Simulation summary

Mn2PCl (P3m1, No. 156) was studied in PET-OMat-S (machine-learned potential) (remark: not the ground state), where its softest optical mode frequency at q = 0 (negative if unstable) equals 53.73 1/cm.